bare Ge(100) in the p(2×2) buckled-dimer reconstruction, surface Ge atom (bonded to 3 Ge, and to Pt of the adsorbate; 0.2 Å below the adsorbate-free surface's top heavy atom; one of 2 alike) beside intact adsorbed Pt(MeCp)Me3, adsorbed at an areal density of 0.78/nm²; HSE06 ΔSCF on r2SCAN+rVV10 geometries (remark: its lab check passed, but had no case like this; partly dissociated, with a bond stretched by over 18%; a 3p hole stands in for the 3d one; at best metastable, as a reacted form is lower); Ge 3d5/2 BE (vs. E_vac of the adsorbate-free surface, one-point calibration to experiment) 33.24 eV; Ge 3d5/2 BE shift from the substrate signal -0.59 eV
bare Pt(111) surface, Ge atom (in GeH3; bonded to 3 H, and to Pt of the surface) of the adsorbed product of the step GeH4 → GeH3* + H*, adsorbed at an areal density of 0.94/nm²; PBEsol ΔSCF on r2SCAN+rVV10 geometries (remark: its lab check passed, but had no case like this; the program warned about the relaxation's electronic state; a 3p hole stands in for the 3d one; the product may have lower forms); Ge 3d5/2 BE (vs. E_F, one-point calibration to experiment) 28.84 eV